{"compound": "low-density non-crystalline InGaZnO4 (mass density 5.24 g/cm³)", "system": "O atom (bonded to 3 In; 2.55 Å from the defect) at interstitial H (charge -1; as a hydroxyl; nearest metals Zn at 2.3 Å, Zn at 2.6 Å, In at 2.9 Å, In at 3.0 Å and In at 3.3 Å)", "method": "HSE06 on r2SCAN geometries", "remark": "such values missed their lab check; a learned potential made the glass; metals trap two of the electrons, and in HSE06 such forms are almost never as stable as charge +1; the sign means little, as η is near 1", "quadrupole coupling C_Q of ¹⁷O [MHz]": 4.85}